{"compound": "ordered In0.5Al0.5P", "space_group": "P-4m2", "system": "substitutional Nb on the Al site (Nb(Al))", "method": "r²SCAN", "remark": "the spin is unsure", "Nb site-projected magnetic moment inside the PAW augmentation sphere, defect charge -1 [μB]": 1.60}